monoclinic HfO2 (P21/c), Si on Hf's site next to W on Hf's site, charge 0, spin 1, about C1 symmetry, nucleus: O with 1 W at 2.05 Å and 2 Hf at 2.07 to 2.13 Å, 2.05 Å from the atom with the most spin / HSE06 / ¹⁷O principal hyperfine coupling constant (smallest in magnitude) -1.37 MHz / ¹⁷O A-tensor eigenvalue of intermediate magnitude 1.77 MHz / ¹⁷O principal hyperfine coupling constant (largest in magnitude) 6.81 MHz / core spin-polarisation contribution to A_iso(¹⁷O) 1.25 MHz